Simulation summary

| Compound | System | Functional | Remark | Result |
|---|---|---|---|---|
| the aqueous cleavage of the Si-N bond of Si(NHSiH3)2(OH)-NHSiH3 (a cluster model of silicon nitride) by HO2⁻ (keeping its O-O bond) | 3 further explicit waters, etchant at 1 mol/L, associative path | ωB97M-V/C-PCM//B3LYP-D4 | this method missed its lab check; the change with temperature is unreliable; ωB97M-V's Si-N barriers are far below those from measured etch rates | decadic logarithm of the Eyring–Polanyi rate per bond in s⁻¹ at 80 °C with etchant at 1 mol dm⁻³ 3.9 |
| the aqueous oxidation of the Si-H bond of SiH(SiH3)2-H (a cluster model of silicon) by HO2⁻ | 2 further explicit waters, etchant at 1 mol/L, multistep oxidation | LC-ωPBE-D3(BJ)/SMD//B3LYP-D4 | this method missed its lab check; the change with temperature is unreliable | decadic logarithm of the Eyring–Polanyi rate per bond in s⁻¹ at 80 °C with etchant at 1 mol dm⁻³ -5.2 |
| aqueous oxidation of the Si-Si bond of SiF3-SiH2BH3⁻ (a cluster model of boron-doped silicon) by HO2⁻ | 3 further explicit waters, etchant at 1 mol/L, multistep oxidation | ωB97M-V/C-PCM//B3LYP-D4 | this method missed its lab check; the change with temperature is unreliable; continuum solvation is poor at so high a charge | decadic logarithm of the Eyring–Polanyi rate per bond in s⁻¹ at 80 °C with etchant at 1 mol dm⁻³ 6.5 |
| the aqueous cleavage of the Ti-O bond of TiF3-OTi(OH)3 (a cluster model of TiO2) by HF | 3 further explicit waters, etchant at 1 mol/L, a path on which the metal first binds the new group | r2SCAN-D4/SMD//B3LYP-D4 | this method missed its lab check; the metal has fewer neighbors than in many solids, so may react far more easily than its film; the metal may hold too few waters; ωB97M-V's barriers on metals are below measured ones; forms with a further bridge, which can be much lower, were left out | decadic logarithm of the Eyring–Polanyi rate per bond in s⁻¹ at 25 °C with etchant at 1 mol dm⁻³ 3.6 |
| the aqueous cleavage of the Si-H bond of SiH(GeH3)(OH)-H (a cluster model of SiGe) by HF | 3 further explicit waters, etchant at 1 mol/L, associative path | LC-ωPBE-D3(BJ)/SMD//B3LYP-D4 | this method missed its lab check; the change with temperature is unreliable | decadic logarithm of the Eyring–Polanyi rate per bond in s⁻¹ at 80 °C with etchant at 1 mol dm⁻³ 1.1 |
| the aqueous cleavage of the Ti-O bond of Ti(OH)3-OTi(OH)3 (a cluster model of TiO2) by water | no further explicit waters, etchant at 1 mol/L, hydrolysis | r2SCAN-D4/SMD//B3LYP-D4 | this method missed its lab check; the change with temperature is unreliable; the metal has fewer neighbors than in many solids, so may react far more easily than its film; the metal may hold too few waters; ωB97M-V's barriers on metals are below measured ones; forms with a further bridge, which can be much lower, were left out | lg(k/s⁻¹) per bond from Eyring theory in pure H2O at 80 °C 5.7; lg(k/s⁻¹) per bond from Eyring theory in pure H2O at 160 °C 6.1 |
| the aqueous cleavage of the Si-N bond of Si(NH2)(OH)2-N(SiH3)2 (a cluster model of silicon nitride) by H2F3⁻ | 3 further explicit waters, etchant at 1 mol/L, associative path | ωB97M-V/C-PCM//B3LYP-D4 | this method missed its lab check; the change with temperature is unreliable; probably overstates the barrier, as another protonated group would leave first; ωB97M-V's Si-N barriers are far below those from measured etch rates | decadic logarithm of the Eyring–Polanyi rate per bond in s⁻¹ at 80 °C with etchant at 1 mol dm⁻³ 7.1 |
| aqueous cleavage of the Si-P bond of SiF3-PH2 (a cluster model of phosphorus-doped silicon) by HF | 3 further explicit waters, etchant at 1 mol/L, associative path | r2SCAN-D4/SMD//B3LYP-D4 | this method missed its lab check; the change with temperature is unreliable | decadic logarithm of the Eyring–Polanyi rate per bond in s⁻¹ at 80 °C with etchant at 1 mol dm⁻³ 6.7 |
| Ge–O bond cleavage in Ge(OH)-OGeOH (a cluster model of GeO) by OH⁻ in aqueous solution | 3 further explicit waters, etchant at 1 mol/L, associative path | PBE0-D3(BJ)/SMD//B3LYP-D4 | this method missed its lab check; the change with temperature is unreliable | decadic logarithm of the Eyring–Polanyi rate per bond in s⁻¹ at 80 °C with etchant at 1 mol dm⁻³ 2.5 |
| the aqueous cleavage of the Si-O bond of Si(OH)3-OH by HF2⁻ | 4 further explicit waters, etchant at 1 mol/L, associative path | DLPNO-CCSD(T)/CBS//B3LYP-D4 plus ωB97M-V/SMD solvation | this method missed its lab check; the change with temperature is unreliable | decadic logarithm of the Eyring–Polanyi rate per bond in s⁻¹ at 80 °C with etchant at 1 mol dm⁻³ 2.9 |
| Si–Si bond-breaking reaction between OH⁻ and SiF3-Si(GeH3)3, a cluster model for SiGe, in water | 3 further explicit waters, etchant at 1 mol/L, associative path | r2SCAN-D4/SMD//B3LYP-D4 | this method missed its lab check; the change with temperature is unreliable | decadic logarithm of the Eyring–Polanyi rate per bond in s⁻¹ at 80 °C with etchant at 1 mol dm⁻³ 5.0 |
| water-only wet step that hydrolyses the Si-O bond of SiH(CH3)2-OSiH3 (silylated oxide or low-k film cluster model) | 3 further explicit waters, in pure water, direct path with no adduct | LC-ωPBE-D3(BJ)/SMD//B3LYP-D4 | this method missed its lab check; the change with temperature is unreliable | lg(k/s⁻¹) per bond from Eyring theory in pure H2O at 80 °C -6.2; lg(k/s⁻¹) per bond from Eyring theory in pure H2O at 160 °C -4.3 |